First-principles data

## Al atom inserted into amorphous GeS2, charge +1, mean over cells' lowest sites
DFT (r2SCAN) results
remark: this method missed its lab check; a learned potential made the glass; the guest binds to a flaw of the glass in some cells
distance from Al to its nearest atom: 2.21 Å